Na$_3$V$_3$CrO$_8$ (No. 12) by PBE+U → V/N 11.5 A^3/atom